According to evGW0@PBEsol, tetragonal AgCd₂InS₄ (space group I-42m, no. 121) (pressurized to 3 GPa) has a calculated bandgap energy of 1.66 eV.
At the GGA-PBEsol level, tetragonal Mg₂YAg₃ (space group P4/mmm, no. 123) shows an average volume per atom of 19.4 Å^3/atom.
At the HSE level, tetragonal SrGa₃Si (space group I4mm, no. 107) shows an average volume per atom of 21.0 Å^3/atom.
At the r²SCAN+rVV10 level, tetragonal YNiAl₅ (space group P4/mmm, no. 123) shows a density of states within about 0.2 eV of the Fermi energy of 0.301 states/eV per atom.
According to r²SCAN, monoclinic Ba₂AuIn₃ (space group Cm, no. 8) has an electron-phonon coupling constant λ of 0.798 and a mean free path l_e of conduction electrons at 300 K of 2.557 nm.
According to r²SCAN, orthorhombic CaPdAu (space group Imma, no. 74) has an average volume per atom of 19.9 Å^3/atom.
At the GGA-PBEsol level, trigonal WNb₂S₂Se₄ (space group P3m1, no. 156) shows a density of states within about 0.2 eV of the Fermi energy of 0.527 states/eV per atom.
According to r²SCAN+rVV10, tetragonal Zr₄NiRu (space group I422, no. 97) has an average volume per atom of 19.1 Å^3/atom.